Simulation summary

amorphous InGaZnO4 of low density (4.75 g/cm³), O atom (bonded to 1 In and 2 Ga; 2.83 Å from the defect) at an O vacancy (charge 0; the missing O was bonded to 3 In and 1 Ga; nearest metals In at 2.0 Å, Ga at 2.0 Å, In at 2.2 Å, In at 2.5 Å and Zn at 3.5 Å) by r2SCAN (remark: such values missed their lab check; a learned potential made the glass) → quadrupole coupling C_Q of ¹⁷O 4.34 MHz, field-gradient asymmetry η 0.24